Calculated properties

rhombohedral GaAl4N5 (space group R3m, #160), temperature: 300, grain: 20, mass of: Ga, mass: 27.0 by Boltzmann equation in PET-MAD, on a structure that the potential relaxed and DFT didn't, with Ga's mass set to 27 -> wave-like tunneling fraction of κ_L at 300 K from the Boltzmann transport equation with a machine learning potential and one element's atomic mass altered 0.63 %, relative contribution of four-phonon processes to the scattering of heat-carrying modes at 300 K, from the Boltzmann transport equation with a machine-learned potential and one element's atomic mass modified 2.1 %, phonon MFP at 50% κ_L accumulation at 300 K from the MLIP-based BTE with the atomic mass of one element modified 171.5 nm, a-axis lattice thermal conductivity at 300 K (BTE, machine-learned potential, atomic mass of one element modified) 241.52 W m-1 K-1, b-axis lattice thermal conductivity κ_lat at 300 K with mass substitution on one element (machine-learned interatomic potential, phonon BTE) 241.52 W m-1 K-1, c-axis lattice thermal conductivity κ_l at T = 300 K from Boltzmann transport with a machine-learning force field (MLFF) and a modified mass for one atomic species 192.56 W m-1 K-1
orthorhombic CsAgP (space group Cmce, #64), temperature: 300, mass of: Ag, mass: 197.0 by Boltzmann equation in PET-MAD, on a structure that the potential relaxed and DFT didn't, with Ag's mass set to 197 -> wave-like tunneling fraction of κ_L at 300 K from the Boltzmann transport equation with a machine learning potential and one element's atomic mass altered 9.10 %, relative contribution of four-phonon processes to the scattering of heat-carrying modes at 300 K, from the Boltzmann transport equation with a machine-learned potential and one element's atomic mass modified 20.7 %, phonon MFP at 50% κ_L accumulation at 300 K from the MLIP-based BTE with the atomic mass of one element modified 12.2 nm, a-axis lattice thermal conductivity at 300 K (BTE, machine-learned potential, atomic mass of one element modified) 1.11 W m-1 K-1, b-axis lattice thermal conductivity κ_lat at 300 K with mass substitution on one element (machine-learned interatomic potential, phonon BTE) 0.69 W m-1 K-1, c-axis lattice thermal conductivity κ_l at T = 300 K from Boltzmann transport with a machine-learning force field (MLFF) and a modified mass for one atomic species 1.02 W m-1 K-1
MgBeSe2 (space group I-42d), temperature: 300, mass of: Mg, mass: 108.0 by Boltzmann equation in PET-MAD, on a structure that the potential relaxed and DFT didn't, with Mg's mass set to 108 -> wave-like tunneling fraction of κ_L at 300 K from the Boltzmann transport equation with a machine learning potential and one element's atomic mass altered 1.35 %, relative contribution of four-phonon processes to the scattering of heat-carrying modes at 300 K, from the Boltzmann transport equation with a machine-learned potential and one element's atomic mass modified 6.4 %, phonon MFP at 50% κ_L accumulation at 300 K from the MLIP-based BTE with the atomic mass of one element modified 136.1 nm, a-axis lattice thermal conductivity at 300 K (BTE, machine-learned potential, atomic mass of one element modified) 10.78 W m-1 K-1, b-axis lattice thermal conductivity κ_lat at 300 K with mass substitution on one element (machine-learned interatomic potential, phonon BTE) 10.78 W m-1 K-1, c-axis lattice thermal conductivity κ_l at T = 300 K from Boltzmann transport with a machine-learning force field (MLFF) and a modified mass for one atomic species 8.70 W m-1 K-1